Calculated properties

At the BEEF-vdW level, wulfenite (PbMoO4) in I41/a shows an aggregate shear modulus of 22.1 GPa, an isotropic Young's modulus of 59.1 GPa, an isotropic transverse contraction ratio of 0.336, an elastic tensor component C11 of 92.2 GPa, an elastic tensor component C12 of 54.4 GPa and an elastic tensor component C13 of 43.2 GPa. When it is measured, the shear modulus is 24 GPa, the Young's modulus is 66 GPa, the Poisson's ratio is 0.348 (298 K, Hill average from single-crystal elastic constants, ultrasonic pulse), the C11 is 109.2 GPa (single crystal), the C12 is 68 GPa (wulfenite, 298 K) and the C13 is 51 GPa (wulfenite, single crystal, 298 K).